At the harmonic transition-state theory on r²SCAN+rVV10//rev-vdW-DF2 level, the elementary step Rh(CH$_{2}$CHCH$_{2}$)(CO)$_{2}$* → Rh(CO)$_{2}$* + CH$_{2}$CHCH$_{2}$* on RhAl(110) (Al/Rh termination) precovered with 4.0 C$_{2}$H$_{5}$ per nm² (1.01 nm² cell) (remark: the same calculation in rev-vdW-DF2 missed its lab check on clean surfaces' barriers; DFT didn't follow the whole path; may be too fast, as any rise to the separated fragments isn't counted) shows a log10 of the reactive uptake coefficient at 300 °C, excluding site blocking by the layer of 0.0.
According to r²SCAN on HSE06 geometries, a Ga–Ga defect pair (Ga$_\text{Al}$–Ga$_\text{Al}$) in corundum (Al$_{2}$O$_{3}$) (charge -1, spin 1/2, about C1 symmetry, nucleus: Ga with 4 O at 1.98 to 2.27 Å, part of the defect and with the most spin) (remark: this charge is never the stable one; the isotropic part lacks core polarization; in a test radical the isotropic part was over 25% off the all-electron value) has an isotropic hyperfine parameter a(⁶⁹Ga) of 8797 MHz and a ⁶⁹Ga anisotropic hyperfine parameter b (A∥ = a + 2b) of 3.95 MHz.
According to GGA-PBEsol, the N adatom on the (111) surface of Co (space group Fm-3m, cubic) (unreconstructed, with the B step (close-packed, with a triangular microfacet), on the vicinal (332) surface with terraces 11.3 Å wide, one N per 7.3 Å of step, with N in the terrace's middle, in an fcc hollow, bonded to 3 Co of the terrace) (remark: not checked against measurements; on a coarse k-mesh; may be a saddle) has an E − E(most stable mid-terrace site) of 0.20 eV.
According to r²SCAN, an O atom (bonded to 4 In; 3.61 Å from the defect) at interstitial H (charge -1; as H on metal; nearest metals In at 1.7 Å, In at 3.1 Å, In at 3.1 Å, In at 3.2 Å and In at 3.5 Å) in In$_{2}$O$_{3}$ in the amorphous phase (remark: such values missed their lab check; a learned potential made the glass; usually not the lowest form at this charge; includes a lasting rearrangement of the glass; the sign means little, as η is near 1) has a ¹⁷O quadrupolar coupling constant C_Q of -2.05 MHz and an EFG asymmetry parameter η of 0.95.
According to r²SCAN, Be incorporated on the Zr sublattice in monoclinic ZrO$_{2}$ (net spin 0 μB at charge 0 and 1 μB at charge -1, in a metastable form at charge -1) (remark: it has rearranged away from the named sites; the same atoms are lower as another defect; one charge is never the lowest (negative U); one vibration describes it poorly; from an extrapolated curve; such values missed their lab check) has a Huang–Rhys factor for lattice relaxation after the charge-state change -1 → 0, evaluated in charge state 0 of 31 and a Huang–Rhys factor for lattice relaxation after the charge-state change 0 → -1, evaluated in charge state -1 of 96.
According to HSE06 on r²SCAN geometries, an O atom (bonded to 3 In and 1 Ga; 3.20 Å from the defect) at interstitial H (charge +1; as a hydroxyl; nearest metals In at 2.5 Å, In at 2.5 Å, In at 2.7 Å, Ga at 2.7 Å and Ga at 2.7 Å) in amorphous indium gallium oxide with an atomic In:Ga ratio of 1:2 (remark: such values missed their lab check; a learned potential made the glass) has a ¹⁷O quadrupolar coupling constant C_Q of -1.68 MHz.
At the DFT-LDA level, a perovskite cell of 8 SrTiO$_{3}$ units with 4 of its strontium atoms replaced by barium (one quasi-random cell, (111) film clamped to the lattice of SrRuO3, space group Cc, pseudocubic axes a ≤ b ≤ c) (remark: not checked against measurements; for one orientation of the dopants; omits the quantum motion that keeps real SrTiO3 non-polar; includes local shifts around the defects) shows a mean polar off-centring of titanium along the a axis of 0.033 Å, an avg. Ti polar shift ∥ b of 0.033 Å and a site-averaged Ti polar displacement δ$_{c}$ of 0.036 Å.
According to DD-PBE0 on HSE06 geometries, an Y–P defect pair (Y$_\text{Hf}$–P$_\text{Si}$) in zircon-type HfSiO$_{4}$ (charge +1, spin 1/2, about Cs symmetry, nucleus: O with 1 Si at 1.63 Å and 2 Hf at 2.13 to 2.26 Å, 2.7 Å from the atom with the most spin, mean of 2 alike) has a ¹⁷O isotropic hyperfine coupling constant of -5.15 MHz, a ¹⁷O dipolar hyperfine coupling T (A∥ = a$_{iso}$ + 2T) of -6.84 MHz, a ¹⁷O quadrupole coupling constant of -2.55 MHz and a ∫(ρ↑ − ρ↓) dV over the atom's Voronoi cell of 0.037 electrons.
At the RPBE//rev-vdW-DF2 level, the reaction Ru(dmbd)(CO)3* → Ru(CH3C(CH2)C(CH2)CH2)(CO)3* + H* on Ru(10-15) precovered with 5.9 NH per nm² (1.69 nm² cell, dmbd: 2,3-dimethylbutadiene) (remark: the barrier may be far too high, as the path may not begin at the reactant's lowest pose; the layer rearranges into a higher form than its reference, and a lower one may exist; the search may have missed a lower arrangement of the layer; further bonds break past the saddle) shows an apparent activation barrier, referenced to the gas-phase reactant of 0.25 eV.
According to ωB97M-V//ωB97X-D3(BJ), the prereaction complex for gas-phase formation of Zr(OH)$_{2}$F$_{2}$ and HF from Zr(OH)F$_{3}$ and H$_{2}$O by protonolysis (singlet) (remark: not checked against measurements) has a ΔH_298 with respect to the isolated reactants of -64.2 kJ/mol.
According to HSE06 on r²SCAN geometries, a Zn atom (neighbours O at 1.86, 1.97 and 2.12 Å; H at 1.78 Å; nearest metal In at 3.02 Å; 1.78 Å from the defect) at an O vacancy holding one H (charge 0; as H on metal; the missing O was bonded to 1 In, 1 Ga and 2 Zn; nearest metals Ga at 2.0 Å, Zn at 2.2 Å, In at 2.3 Å, Zn at 2.4 Å and In at 3.5 Å) in InGaZnO$_{4}$ in the amorphous phase (remark: a learned potential made the glass; it may ionize in a larger cell; this form is never the stable one in HSE06) has a s-channel spin population in the atom's projector augmented-wave sphere of 0.003 electrons, a n$_{p}$↑ − n$_{p}$↓ within the atomic PAW sphere of 0.006 electrons and a d contribution to the atomic spin moment inside the PAW sphere of 0.002 electrons.
At the harmonic transition-state theory on rev-vdW-DF2 level, the elementary step *HCOOH → *CHOH + *O on Ir(111) in the presence of 1.9 adsorbed MeCp per nm² (1.61 nm² cell) (remark: this method missed its lab check on clean surfaces' barriers; any barrier to entering the layer is left out) shows a log10 of the reactive uptake coefficient at 300 °C, excluding site blocking by the layer of -5.8.
According to HSE06 on r²SCAN geometries, an O atom (bonded to 2 Ga and 1 Zn; 3.82 Å from the defect) at an O vacancy with one H 4.2 Å away (charge -1; as H on metal; the missing O was bonded to 1 In and 3 Zn; the metals nearest to the vacant site are Ga at 1.5 Å, In at 1.8 Å, Zn at 2.5 Å, Zn at 2.6 Å and Zn at 3.3 Å) in a-In–Ga–Zn–O with cation ratio In:Ga:Zn = 1:1:4 (remark: such values missed their lab check; a learned potential made the glass; metals trap two of the electrons, and in HSE06 such forms are almost never as stable as charge +1) has a ¹⁷O quadrupolar coupling constant C_Q of 5.65 MHz.
According to r²SCAN, an O atom (neighbours Ga at 1.85 Å (which has 4 O), Ga at 1.91 Å (4 O), Ga at 1.96 Å (4 O); 2.23 Å from the defect) at an O vacancy (charge +2; the missing O was bonded to 3 Ga; nearest metals Ga at 1.8 Å, Ga at 2.3 Å, Ga at 2.4 Å, Ga at 2.5 Å and In at 3.5 Å) in amorphous indium gallium oxide with an atomic In:Ga ratio of 1:5 (remark: such values missed their lab check; a learned potential made the glass) has a ¹⁷O quadrupolar coupling constant C_Q of 6.06 MHz and an EFG asymmetry parameter η of 0.43.
According to RPBE//r²SCAN+rVV10, the etch step (*N)2(*NH)SiCl + HF(g) + H2O(g) → (*N)2SiClF + *NH2 + H2O(g) (HF breaking the Si-N back bond (to *NH), with H2O as the proton's relay) on β-Si$_{3}$N$_{4}$(0001) with 6.0 × 10¹⁴ Cl/cm² and 6.0 × 10¹⁴ NH/cm² (1.50 nm² cell) (remark: r2SCAN+rVV10 missed its lab check on barriers; a lower path may exist; the path runs on past a lower adduct) has a barrier height ΔE‡ above the adsorbed pre-reaction complex of 3.04 eV, a transition-state energy minus the sum of the isolated reactant energies of 2.79 eV and an E$_{a}$,rev (from an intermediate) of 1.66 eV.
According to r²SCAN, N on O's site in MgO (space group Fm-3m) (net spin 2 μB at charge +1 and 1 μB at charge 0) has a generalised configuration coordinate offset ΔQ between the +1 and 0 charge states of 1.20 amu^½ Å and a maximum atomic displacement between charge states +1 and 0 of 0.09 Å.
At the DD-PBE0 level, a V_O filled by one H in amorphous In-Al-O, In:Al = 2:1 (remark: a learned potential made the glass; not checked against measurements; leaves out levels buried in the valence band; some of its traps are shallow in r2SCAN, and may ionise in a larger cell) shows a site-to-site standard deviation of the filled Kohn-Sham defect level, q = -1 of 0.41 eV.
At the r²SCAN+rVV10 level, hydroxylated bixbyite Y2O3(111), with 3.1 bridging OH per nm², after adsorbing 4.1 HCl per nm² (1.94 nm² cell) (remark: a rebuilt layer, which a real surface needn't reach) shows a number of severed backbonds in the slab cell of 10.
At the HISS level, a P-on-In antisite defect in ZB InP (net spin 0 μB at charge +2 and 1 μB at charge +1) (remark: such values missed their lab check) shows a photon energy of vertical emission on electron capture at charge +2, if radiative of 0.19 eV, a vertical optical ionization energy, electron to the conduction band, initial charge state +1 of 1.32 eV, a vertical luminescence energy for valence-band hole capture, initial defect charge +1 of 0.41 eV and an optical ionization energy (vertical) for hole detrapping from charge +2 of 1.54 eV.
According to RPBE//rev-vdW-DF2, chd adsorbed on Mo/Si-terminated tetragonal MoSi2(110) (chd: 1,3-cyclohexadiene) (remark: the same calculation in rev-vdW-DF2 missed its lab check) has an adsorbate binding energy (negative = attractive) of -0.37 eV and an energy of formation from CH$_{4}$(g) and H$_{2}$(g) of 6.89 eV.
According to r²SCAN, a N–Al defect pair (N$_\text{O}$–Al$_\text{Hf}$) in ferroelectric orthorhombic HfO$_{2}$ (charge +1, at a 3-fold site of O, C1 symmetry, atom: the defect's N, with 1 O, 1 Al and 1 Hf as neighbours) has a highest single-atom vibrational wavenumber with all other atoms frozen of 678 cm⁻¹, an Einstein wavenumber along the intermediate principal axis (all other atoms fixed) of 608 cm⁻¹ and a lowest vibrational wavenumber from the single-atom partial Hessian (all other atoms frozen) of 393 cm⁻¹.
According to r²SCAN+rVV10, the band of the O-H stretch of weakly hydrogen-bonded OH bonded to Si (4 modes per cell) at the reacting site before the step O-MoOCl3* + H → O-MoOCl2* + HCl (earlier: MoOCl4 binds at O-H and loses Cl as HCl) on hydroxylated α-cristobalite SiO$_{2}$(101) (single silanols, 4.9 OH/nm²) (1.6 nm² cell) (remark: such values missed their lab check in r2SCAN+rVV10) has a harmonic wave number of the lowest-energy mode in the band of 3740 cm⁻¹, a max. harmonic freq. in the band of 3792 cm⁻¹, a harmonic frequency (E ⊥ surface) of 3783 cm⁻¹ and an infrared absorption wavenumber (harmonic approx., in-plane field) of 3755 cm⁻¹.
At the level of a mean-field microkinetic model on RPBE//rev-vdW-DF2 (worse than guessing on published processes), thermal ALD growth of Rh on the (211) face of rhodium by successive exposures to (η5-cyclopentadienyl)bis(η2-ethene)rhodium, O$_{3}$ and H$_{2}$ (doses: 10 Pa for 2 s then 100 Pa for 10 s then 100 Pa for 10 s, with 5 s purges) (remark: this model missed its lab check; every site acts as a step edge in the model; the precursor already loosens a ligand as it lands; the model has no sink for the precursor's carbon, so any that stays limits growth; saturation is unsure, as dense layers rebuild the surface; no growth of Rh; that may be false, as this functional puts deposition too far uphill; not yet steady) shows a net Rh GPC at 100 °C of 0.047 atoms/nm².
According to ωB97M-V/SMD//B3LYP-D4, the rupture of the B–O bond of BF$_{2}$-OSi(OH)$_{3}$ (a molecular model of borosilicate glass) by the OH⁻ anion in water (3 further explicit waters, etchant at 1 mol/L, associative path) (remark: this method missed its lab check; rough, as its top isn't a saddle) has a continuum solvation contribution to the Gibbs energy of activation at 25 °C of 13.6 kJ/mol, a thermal enthalpy contribution to the Gibbs free energy of activation at 25 °C of 3.7 kJ/mol and a −TΔS‡ at 25 °C of -10.6 kJ/mol.
According to HSE06 on r²SCAN geometries, an O atom (bonded to 2 Ga and 1 Zn; 3.88 Å from the defect) at interstitial H (charge +1; as a hydroxyl; nearest metals Ga at 2.3 Å, Zn at 2.5 Å, Zn at 2.5 Å, Ga at 2.9 Å and Ga at 3.1 Å) in amorphous gallium zinc oxide with an atomic Ga:Zn ratio of 2:1 (remark: such values missed their lab check; a learned potential made the glass) has a ¹⁷O quadrupolar coupling constant C_Q of 5.19 MHz.
At the ωB97M-V/SMD//B3LYP-D4 level, Ti-N bond breaking by aqueous HCl etchant on surface-oxidized Ti nitride (surface cluster model Ti(OH)$_{3}$-NH$_{2}$) (3 further explicit waters, etchant at 1 mol/L, its parts already together, a path on which the metal first binds the new group) (remark: this method missed its lab check; the change with temperature is unreliable; the metal has fewer neighbors than in many solids, so may react far more easily than its film; the metal may hold too few waters; ωB97M-V's barriers on metals are below measured ones) shows a maximum Gibbs energy rise from the reactants or any minimum to a later transition state at 80 °C of 44.3 kJ/mol and a log10(k$_{Eyring}$/s⁻¹) per bond at 80 °C with 1 mol/L pre-associated etchant of 6.3.
According to harmonic transition-state theory on r²SCAN+rVV10//rev-vdW-DF2, the reaction Ni(CH2CHCH2)(Cp)* → Ni(CH2CHCH)(Cp)* + H* on Ni/Si-terminated NiSi(111) precovered with 2.6 N(CH3)2 per nm² (1.16 nm² cell) (remark: the same calculation in rev-vdW-DF2 missed its lab check on clean surfaces' barriers; the layer rearranges into a higher form than its reference, and a lower one may exist; the barrier may be too low, as DFT didn't follow the whole path; any barrier to entering the layer is left out; may be too fast, as any rise to the separated fragments isn't counted) has a log10 of the reactive uptake coefficient at 300 °C, excluding site blocking by the layer of -2.8.
According to PBEsol on r²SCAN geometries, W diffusing interstitially in Ta$_{4}$N$_{3}$ (space group I4/mmm, tetragonal) (vacancy-ordered rock-salt structure) (remark: not checked against measurements) has an in-plane migration barrier, (001) plane of 2.58 eV, a 3D migration barrier of 3.06 eV and a highest saddle-point energy along the W diffusion path relative to bulk W of 11.57 eV.
At the r²SCAN with semicore states level, the 36 Ga atoms in amorphous In-Ga-Zn oxide (In:Ga:Zn = 1:2:1) (defect-free, quenched sample 6) (remark: such values missed their lab check; a learned potential made the glass) shows a mean absolute ⁷¹Ga quadrupolar coupling constant C_Q over all sites of 19.2 MHz, a ⟨abs(C_Q)⟩ of ⁷¹Ga over the 30 sites with 4 Ga–O bonds each of 19.4 MHz and a ⟨abs(C_Q)⟩ of ⁷¹Ga over the 6 sites with 5 Ga–O bonds each of 18.2 MHz.
According to r²SCAN + harmonic transition-state theory, an O vacancy near the interface of amorphous Al2O3 on amorphous SiO2 (2.6 Å into the amorphous Al2O3 from interface 1, total charge +2, reaction: H in the O vacancy + H on a nearby anion → the vacancy + H2) (remark: one path at one site in one model; the H2 is bound to the site; only H's modes are counted, with one too many at the saddle; no tunnelling; not checked against measurements) has a forward kinetic isotope effect, k$_{H}$/k$_{D}$, at 125 °C of 1.5 and a forward kinetic isotope effect, k$_{H}$/k$_{D}$, at 400 °C of 1.2.
At the BEEF-vdW on rescaled rev-vdW-DF2 geometries level, O in-diffusion at the Ni-terminated δ-Ni$_{2}$Si(100) surface (axes b < a < c, the most weakly bound atom of an adsorbed layer of 9.6 O atoms/nm² (5 per cell), with the others left on the surface, from its most stable site on the surface to that up to 2.15 Å deep) (remark: not checked against measurements; metastable, as a structure with another adatom moved lies lower; magnetic, but relaxed without spin; the highest saddle may be that of a move along the surface; the saddle leads to a state with another adatom moved) shows an overall energy barrier without zero-point correction of 0.74 eV.
At the RPA@PBEsol//r²SCAN+rVV10 level, the reaction H2S(g) → S(surface) + H2(g) on initially clean Ge(100)-p(2×2) with buckled dimers after adsorption of 12.5 S atoms per nm² (1.28 nm² cell) (remark: r2SCAN+rVV10 missed its lab check on metals; a rebuilt layer, which a real surface needn't reach) shows a mean energy of reaction for building up this coverage from zero of -0.67 eV.